Calculated properties

[an optimally tuned hybrid (PBE-based)] orthorhombic calcium bismuth tantalate: tuned amount of Fock exchange in the short range = 26.1 %, second central moment of the Wannier function used in the tuning procedure = 1.14 Å²
[an optimally tuned hybrid (PBE-based)] NH4CdCl3-type rubidium lead iodide: tuned amount of Fock exchange in the short range = 46.1 %, second central moment of the Wannier function used in the tuning procedure = 2.40 Å²
[an optimally tuned hybrid (PBE-based)] monoclinic Ca2Zr3O8 in C2/m: tuned amount of Fock exchange in the short range = 26.2 %, second central moment of the Wannier function used in the tuning procedure = 1.12 Å²
[an optimally tuned hybrid (PBE-based)] eulytite-type bismuth germanate: tuned amount of Fock exchange in the short range = 24.5 %, second central moment of the Wannier function used in the tuning procedure = 1.01 Å²
[an optimally tuned hybrid (PBE-based)] Bi12GeO20 in I23: tuned amount of Fock exchange in the short range = 21.2 %, second central moment of the Wannier function used in the tuning procedure = 1.56 Å²
[an optimally tuned hybrid (PBE-based)] tetragonal Ag2CuPS4 in I-4: tuned amount of Fock exchange in the short range = 26.4 %, second central moment of the Wannier function used in the tuning procedure = 3.62 Å²
[an optimally tuned hybrid (PBE-based)] calcium ferrite-type strontium indate: tuned amount of Fock exchange in the short range = 23.6 %, second central moment of the Wannier function used in the tuning procedure = 1.24 Å²
[an optimally tuned hybrid (PBE-based)] beta-bismuth tetratitanate: tuned amount of Fock exchange in the short range = 19.4 %, second central moment of the Wannier function used in the tuning procedure = 1.24 Å²
[an optimally tuned hybrid (PBE-based)] orthorhombic MgBe2Te3 in Cmc21: tuned amount of Fock exchange in the short range = 41.0 %, second central moment of the Wannier function used in the tuning procedure = 2.75 Å²
[an optimally tuned hybrid (PBE-based)] tetragonal zinc orthotitanate (Zn2TiO4) in P4322: tuned amount of Fock exchange in the short range = 23.6 %, second central moment of the Wannier function used in the tuning procedure = 1.06 Å²
[an optimally tuned hybrid (PBE-based)] tetragonal calcium tungstate (CaWO4) in I41/a: tuned amount of Fock exchange in the short range = 24.7 %, second central moment of the Wannier function used in the tuning procedure = 1.09 Å²
[an optimally tuned hybrid (PBE-based)] orthorhombic AlTaBr8 in Cmcm: tuned amount of Fock exchange in the short range = 51.5 %, second central moment of the Wannier function used in the tuning procedure = 1.71 Å²
[an optimally tuned hybrid (PBE-based)] BiCuOS in P4/nmm: tuned amount of Fock exchange in the short range = 24.4 %, second central moment of the Wannier function used in the tuning procedure = 0.72 Å²
[an optimally tuned hybrid (PBE-based)] rhombohedral ordered Ga0.5Al0.5Sb in R3m: tuned amount of Fock exchange in the short range = 26.5 %, second central moment of the Wannier function used in the tuning procedure = 3.88 Å²
[an optimally tuned hybrid (PBE-based)] MoN2 in P-6m2: tuned amount of Fock exchange in the short range = 10.2 %, second central moment of the Wannier function used in the tuning procedure = 1.98 Å²
[an optimally tuned hybrid (PBE-based)] PbCu2O2 in C2/c: tuned amount of Fock exchange in the short range = 26.5 %, second central moment of the Wannier function used in the tuning procedure = 1.14 Å²
[an optimally tuned hybrid (PBE-based)] tetragonal Si2BAs in I-42d: tuned amount of Fock exchange in the short range = 19.5 %, second central moment of the Wannier function used in the tuning procedure = 1.78 Å²
[an optimally tuned hybrid (PBE-based)] orthorhombic ZnIn2SnO6 in Ibca: tuned amount of Fock exchange in the short range = 22.8 %, second central moment of the Wannier function used in the tuning procedure = 1.30 Å²
[an optimally tuned hybrid (PBE-based)] monoclinic Sr3Ga2O6 in P21: tuned amount of Fock exchange in the short range = 28.2 %, second central moment of the Wannier function used in the tuning procedure = 1.23 Å²
[an optimally tuned hybrid (PBE-based)] PbSn(BO3)2 in R-3: tuned amount of Fock exchange in the short range = 28.7 %, second central moment of the Wannier function used in the tuning procedure = 0.92 Å²
[an optimally tuned hybrid (PBE-based)] schmitterite (uranyl tellurite): tuned amount of Fock exchange in the short range = 22.9 %, second central moment of the Wannier function used in the tuning procedure = 0.97 Å²
[an optimally tuned hybrid (PBE-based)] monoclinic CdAl4O7 in C2/c: tuned amount of Fock exchange in the short range = 35.1 %, second central moment of the Wannier function used in the tuning procedure = 0.86 Å²
[an optimally tuned hybrid (PBE-based)] CdAsP in Pna21: tuned amount of Fock exchange in the short range = 24.1 %, second central moment of the Wannier function used in the tuning procedure = 3.91 Å²
[an optimally tuned hybrid (PBE-based)] monoclinic CuNbO3 in C2/m: tuned amount of Fock exchange in the short range = 29.2 %, second central moment of the Wannier function used in the tuning procedure = 0.92 Å²